Ag2MnInS4 (I-4) by r²SCAN -> root mean square atomic displacement (S, ∥ c, 298 K) 0.138 angstrom, root mean square atomic displacement (S, ⊥ c, 298 K) 0.134 angstrom
SrZrSi2O7 (C2) by r²SCAN -> u_rms(Sr) along a at 298 K 0.090 angstrom, r.m.s. amplitude of vibration of strontium parallel to the b axis at 298 K 0.072 angstrom, root mean square atomic displacement (Sr, ∥ c, 298 K) 0.129 angstrom, u_rms(Zr) along a at 298 K 0.059 angstrom, r.m.s. amplitude of vibration of zirconium parallel to the b axis at 298 K 0.060 angstrom, root mean square atomic displacement (Zr, ∥ c, 298 K) 0.062 angstrom
Ga₅As₃S₃ (#25) by r²SCAN -> u_rms(Ga) along a at 298 K 0.099 angstrom, r.m.s. amplitude of vibration of gallium parallel to the b axis at 298 K 0.095 angstrom, root mean square atomic displacement (Ga, ∥ c, 298 K) 0.101 angstrom, u_rms(As) along a at 298 K 0.089 angstrom, r.m.s. amplitude of vibration of arsenic parallel to the b axis at 298 K 0.089 angstrom, root mean square atomic displacement (As, ∥ c, 298 K) 0.091 angstrom
MoMgTeO₆ (#18) by r2SCAN+rVV10 -> u_rms(Te) along a at 298 K 0.072 angstrom, r.m.s. amplitude of vibration of tellurium parallel to the b axis at 298 K 0.071 angstrom, root mean square atomic displacement (Te, ∥ c, 298 K) 0.075 angstrom, u_rms(O) along a at 298 K 0.100 angstrom, r.m.s. amplitude of vibration of oxygen parallel to the b axis at 298 K 0.099 angstrom, root mean square atomic displacement (O, ∥ c, 298 K) 0.107 angstrom
Ga₂PbO₄ (#40) by r²SCAN -> u_rms(Pb) along a at 298 K 0.114 angstrom, r.m.s. amplitude of vibration of lead parallel to the b axis at 298 K 0.091 angstrom, root mean square atomic displacement (Pb, ∥ c, 298 K) 0.101 angstrom, u_rms(Ga) along a at 298 K 0.088 angstrom, r.m.s. amplitude of vibration of gallium parallel to the b axis at 298 K 0.086 angstrom, root mean square atomic displacement (Ga, ∥ c, 298 K) 0.077 angstrom
BSeF (#156) by r2SCAN+rVV10 -> root mean square atomic displacement (B, ∥ c, 298 K) 0.140 angstrom, root mean square atomic displacement (B, ⊥ c, 298 K) 0.092 angstrom, root mean square atomic displacement (Se, ∥ c, 298 K) 0.153 angstrom, root mean square atomic displacement (Se, ⊥ c, 298 K) 0.075 angstrom, root mean square atomic displacement (F, ∥ c, 298 K) 0.138 angstrom, root mean square atomic displacement (F, ⊥ c, 298 K) 0.160 angstrom
ordered AgInTe₁.₅S₀.₅ (#5) by r2SCAN+rVV10 -> u_rms(Ag) along a at 298 K 0.190 angstrom, r.m.s. amplitude of vibration of silver parallel to the b axis at 298 K 0.184 angstrom, root mean square atomic displacement (Ag, ∥ c, 298 K) 0.200 angstrom, u_rms(In) along a at 298 K 0.130 angstrom, r.m.s. amplitude of vibration of indium parallel to the b axis at 298 K 0.138 angstrom, root mean square atomic displacement (In, ∥ c, 298 K) 0.139 angstrom
ZnO (#156) by r²SCAN -> root mean square atomic displacement (Zn, ∥ c, 298 K) 0.088 angstrom, root mean square atomic displacement (Zn, ⊥ c, 298 K) 0.086 angstrom, root mean square atomic displacement (O, ∥ c, 298 K) 0.085 angstrom, root mean square atomic displacement (O, ⊥ c, 298 K) 0.084 angstrom